Calculated properties

a single F adatom on Ru(10-10) | transition-state theory on r2SCAN+rVV10 with PBEsol's prefactor (remark: this method missed its lab check on barriers; the slab's magnetism may be an artefact; only a scale, as the barrier is under 3 kT) | rate per path of hopping in the easiest direction (400 °C) 4e+11 s⁻¹
thermally activated atomic layer deposition of Rh on rhodium (100) from Rh(hexafluoroacetylacetonato)(CO)2, O2 and H2 dosed in that order, doses: 10 Pa for 2 s then 100 Pa for 10 s then 100 Pa for 10 s, with 5 s purges, hfac: hexafluoroacetylacetonate | a mean-field microkinetic model on RPBE//rev-vdW-DF2 (worse than guessing on published processes) (remark: this model missed its lab check; the model has no sink for the precursor's carbon, so any that stays limits growth; no sign that the precursor is stable; saturation is unsure, as dense layers rebuild the surface; near this end, the outcome rests on a by-product's vapour pressure, which is very unsure; near this end, etching may be this functional's error) | highest temperature of the ALD window (scanned from 50 to 400 °C) 375 °C